| crystal | symmetry | case | functional | remark | result |
|---|---|---|---|---|---|
| tetragonal copper dialuminide | I4/mcm, No. 140 | B at a vacancy trap on the Cu sublattice, B next to 2 Cu and 8 Al | r2SCAN meta-GGA | not checked against measurements | binding energy of interstitial boron to the vacancy excluding ZPE (positive for attraction) 0.65 eV; ZPE-corrected binding energy of interstitial boron to the vacancy (positive for attraction) 0.70 eV |
| Ni3Al | Pm-3m | B trapped at a vacancy of Ni, B next to 5 Ni | PBEsol on rescaled r2SCAN geometries | not checked against measurements; run without spin, though r2SCAN would give the crystal moments | binding energy of interstitial boron to the vacancy excluding ZPE (positive for attraction) 0.40 eV; energy released when the vacancy captures an interstitial B atom (positive if exothermic, with r²SCAN zero-point correction) 0.42 eV |
| cubic Al1 Os1 | Pm-3m, No. 221 | B at a vacancy trap on the Os sublattice, B next to 7 Os and 1 Al, one Al atom moved from its own site to a site of Os | RPBE on rescaled r2SCAN geometries | not checked against measurements | binding energy of interstitial boron to the vacancy excluding ZPE (positive for attraction) 0.51 eV; energy released when the vacancy captures an interstitial B atom (positive if exothermic, with r²SCAN zero-point correction) 0.60 eV |
| NiSi | Pnma | B trapped at a vacancy of Ni, B next to 4 Si and 1 Ni | RPBE on rescaled r2SCAN geometries | not checked against measurements | binding energy of interstitial boron to the vacancy excluding ZPE (positive for attraction) 1.08 eV; energy released when the vacancy captures an interstitial B atom (positive if exothermic, with r²SCAN zero-point correction) 1.07 eV |
| cubic tantalum carbide | Fm-3m, No. 225 | B at a vacancy trap on the Ta sublattice, B next to 3 C | PBEsol on rescaled r2SCAN geometries | not checked against measurements | binding energy of interstitial boron to the vacancy excluding ZPE (positive for attraction) 3.39 eV; energy released when the vacancy captures an interstitial B atom (positive if exothermic, with r²SCAN zero-point correction) 3.40 eV |
| TiAl | P4/mmm | B trapped at a vacancy of Al, B next to 8 Ti and 4 Al | r2SCAN meta-GGA | not checked against measurements; run without spin, though r2SCAN would give the crystal moments | binding energy of interstitial boron to the vacancy excluding ZPE (positive for attraction) 1.36 eV; ZPE-corrected binding energy of interstitial boron to the vacancy (positive for attraction) 1.45 eV |
| orthorhombic titanium disilicide | Fddd, No. 70 | B at a vacancy trap on the Ti sublattice, B next to 4 Si and 2 Ti | PBEsol on rescaled r2SCAN geometries | not checked against measurements | binding energy of interstitial boron to the vacancy excluding ZPE (positive for attraction) 0.22 eV; energy released when the vacancy captures an interstitial B atom (positive if exothermic, with r²SCAN zero-point correction) 0.22 eV |
| Co | Fm-3m | B trapped at a vacancy, ferromagnetic, B next to 12 Co | PBEsol on rescaled RPBE geometries | not checked against measurements | binding energy of interstitial boron to the vacancy excluding ZPE (positive for attraction) 1.54 eV; B–vacancy binding energy (relative to interstitial B, positive for attraction, including RPBE zero-point energy) 1.64 eV |
| cubic aluminum | Fm-3m, No. 225 | bound vacancy–boron pair, B next to 5 Al | r2SCAN+rVV10 on rescaled r2SCAN geometries | not checked against measurements | binding energy of interstitial boron to the vacancy excluding ZPE (positive for attraction) 0.20 eV; energy released when the vacancy captures an interstitial B atom (positive if exothermic, with r²SCAN zero-point correction) 0.21 eV |
| TiN | Fm-3m | B trapped at a vacancy of N, B next to 6 Ti | r2SCAN+rVV10 on rescaled r2SCAN geometries | not checked against measurements | binding energy of interstitial boron to the vacancy excluding ZPE (positive for attraction) 5.93 eV; energy released when the vacancy captures an interstitial B atom (positive if exothermic, with r²SCAN zero-point correction) 5.94 eV |
| orthorhombic titanium monosilicide | Pnma, No. 62 | B at a vacancy trap on the Si sublattice, B next to 2 Si and 7 Ti | r2SCAN meta-GGA | not checked against measurements | binding energy of interstitial boron to the vacancy excluding ZPE (positive for attraction) 3.73 eV; ZPE-corrected binding energy of interstitial boron to the vacancy (positive for attraction) 3.76 eV |
| hexagonal Al1 C1 Ti2 | P63/mmc, No. 194 | B at a vacancy trap on the C sublattice, B next to 6 Ti | r2SCAN+rVV10 on rescaled r2SCAN geometries | not checked against measurements | binding energy of interstitial boron to the vacancy excluding ZPE (positive for attraction) 2.00 eV; energy released when the vacancy captures an interstitial B atom (positive if exothermic, with r²SCAN zero-point correction) 1.95 eV |
| tetragonal titanium trialuminide | I4/mmm, No. 139 | B at a vacancy trap on the Al sublattice, the lowest of the inequivalent Al sites, B next to 4 Ti and 8 Al | r2SCAN meta-GGA | not checked against measurements | binding energy of interstitial boron to the vacancy excluding ZPE (positive for attraction) 1.76 eV; ZPE-corrected binding energy of interstitial boron to the vacancy (positive for attraction) 1.80 eV |
| cubic cobalt aluminide | Pm-3m, No. 221 | B at a vacancy trap on the Co sublattice, B next to 8 Al and 6 Co | PBEsol on rescaled r2SCAN geometries | not checked against measurements; run without spin, though r2SCAN would give the crystal moments | binding energy of interstitial boron to the vacancy excluding ZPE (positive for attraction) 1.34 eV; energy released when the vacancy captures an interstitial B atom (positive if exothermic, with r²SCAN zero-point correction) 1.43 eV |
| Mo | Im-3m | B trapped at a vacancy, B next to 13 Mo | r2SCAN meta-GGA | not checked against measurements | binding energy of interstitial boron to the vacancy excluding ZPE (positive for attraction) 2.67 eV; ZPE-corrected binding energy of interstitial boron to the vacancy (positive for attraction) 2.76 eV |
| cubic ruthenium monosilicide | Pm-3m, No. 221 | B at a vacancy trap on the Ru sublattice, B next to 2 Si and 4 Ru, host Si displaced off the lattice sites | r2SCAN+rVV10 on rescaled r2SCAN geometries | not checked against measurements | binding energy of interstitial boron to the vacancy excluding ZPE (positive for attraction) 0.72 eV; energy released when the vacancy captures an interstitial B atom (positive if exothermic, with r²SCAN zero-point correction) 0.73 eV |
| W | Im-3m | B trapped at a vacancy, B next to 5 W | r2SCAN+rVV10 on rescaled r2SCAN geometries | not checked against measurements | binding energy of interstitial boron to the vacancy excluding ZPE (positive for attraction) 3.05 eV; energy released when the vacancy captures an interstitial B atom (positive if exothermic, with r²SCAN zero-point correction) 3.12 eV |